formula, space group, functional, volume [Å³ per atom]
SrLaNi2Sb2, P-3m1, SevenNet-l3i5 (machine-learned potential), 24.4
TiRuNiAl, "P4mm, tetragonal", PBEsol, 13.1
InPS₃, "C2/m, monoclinic", r²SCAN+D3(BJ), 21.5
SrPtPdGa₂, "I4̄m2, tetragonal", PBEsol, 19.3
Mg₅STe₄, "I4̄m2, tetragonal", LAK, 31.9
Rh₃Sn, "P6₃/mmc, hexagonal", MACE-MPA-0 (machine-learned potential), 15.4
Ca2CuGa, Fm-3m, r2SCAN, 23.2
Ir₂In₃, "P3̄m1, trigonal", r²SCAN+SOC, 19.5
Tl₂In₃P₃S₃, "Pm, monoclinic", PET-OMAD-S+D3(BJ) (machine-learned potential), 25.7
NbVRh₂Pt₂Zn₂, "C222, orthorhombic", PBEsol, 14.1
Ta₂ZrV₂N₅, "P3m1, trigonal", AM05, 10.0
VMoC₂, "R3m, rhombohedral", r²SCAN+SOC, 9.7